* ScIn3AlN5 in Imm2, no. 44, (001) biaxial strain, ε = +1%: r²SCAN energy relative to the unstrained cell 1.183 meV/atom, mean in-plane stress, positive in tension 1.344 GPa
* Ag4In4Se5S3 in P1, +1% biaxial strain in the (001) plane: r²SCAN energy relative to the unstrained cell 1.091 meV/atom, mean in-plane stress, positive in tension 0.683 GPa
* Co3Al4 in I4/mmm, no. 139, (001) biaxial strain, ε = -0.75%: rVV10 energy relative to the unstrained cell 0.799 meV/atom, mean in-plane stress, positive in tension -1.395 GPa
* Mg3Nb6O11 in P-3m1, no. 164, biaxially strained by -2.25% in the (0001) plane, cell otherwise fixed: PBEsol energy relative to the unstrained cell 18.97 meV/atom, mean in-plane stress, positive in tension -11.59 GPa
* In6S7 in P2_1/m, no. 11, under uniaxial strain of +1.6% in the [010] direction, other dimensions fixed: r²SCAN energy relative to the unstrained cell 1.638 meV/atom, uniaxial stress, positive in tension 1.457 GPa
* Ni7Mg in Fm-3m, no. 225, (001) biaxial strain, ε = -1%: EAM (force field) energy relative to the unstrained cell 0.902 meV/atom, mean in-plane stress, positive in tension -1.189 GPa
* Co in P4132, -3% biaxial strain in the (110) plane: PET-OMat-S (machine-learned potential) energy relative to the unstrained cell 20.02 meV/atom, mean in-plane stress, positive in tension -10.07 GPa
* TlSe-type InGaSe2, uniaxial [110] strain of +0.8%: BEEF-vdW energy relative to the unstrained cell 0.128 meV/atom, uniaxial stress, positive in tension 0.227 GPa
* AlGa4NP4 in R3m, no. 160, biaxially strained by -4.5% in the (0001) plane, cell otherwise fixed: LDA energy relative to the unstrained cell 58.56 meV/atom, mean in-plane stress, positive in tension -12.78 GPa
* Li12As2BiP in Imm2, -1.2% uniaxial strain along [010]: PBEsol energy relative to the unstrained cell 0.704 meV/atom, uniaxial stress, positive in tension -1.111 GPa
* Cd5Hg3S8 in P3m1, no. 156, (11-20) biaxial strain, ε = +0.8%: Stillinger-Weber (force field) energy relative to the unstrained cell 1.225 meV/atom, mean in-plane stress, positive in tension 0.979 GPa
* Ti4NiAg in P4/mmm, no. 123, (110) biaxial strain, ε = +2%: EAM (force field) energy relative to the unstrained cell 4.848 meV/atom, mean in-plane stress, positive in tension 2.211 GPa
* AsTe in Fm-3m, no. 225, uniaxial [001] strain of +0.5%: MACE-MPA-0 (machine-learned potential) energy relative to the unstrained cell 0.271 meV/atom, uniaxial stress, positive in tension 0.668 GPa
* In4Te2SeS in R3m, no. 160, (0001) biaxial strain, ε = +1.5%: r²SCAN+D4 energy relative to the unstrained cell 3.109 meV/atom, mean in-plane stress, positive in tension 1.013 GPa
* ScNb4Fe5 in P4/mmm, no. 123, under uniaxial strain of +2.4% in the [100] direction, other dimensions fixed: SevenNet-l3i5 (machine-learned potential) energy relative to the unstrained cell 5.370 meV/atom, uniaxial stress, positive in tension 4.818 GPa
* Cu2ZnO4 in I4_1/a, no. 88, (001) biaxial strain, ε = +2.4%: PET-MAD-S 1.6 (machine-learned potential) energy relative to the unstrained cell 9.422 meV/atom, mean in-plane stress, positive in tension 6.161 GPa